DFT results

With HSE06+D3(BJ), we obtain for a V_O–N pair near the amorphous SiO2/1L MoS2 heterointerface (1.8 Å into the amorphous SiO2 from interface 1) (remark: one site in one model; this method missed its lab check) a (0/-1) charge transition level above the VBM of monolayer MoS2 of 1.01 eV.

With r2SCAN+rVV10, we obtain for interstitial H near the interface of amorphous Al2O3 on monolayer MoS2 (0.4 Å into the monolayer MoS2 from interface 2, bonded to 1 O at charge +1, bonded to 1 Al at charge -1) (remark: one site in one model; one charge is only metastable; its depth differs with its charge; the same calculation in HSE06 missed its lab check) a (+1/0) charge transition level above the VBM of monolayer MoS2 of 3.10 eV.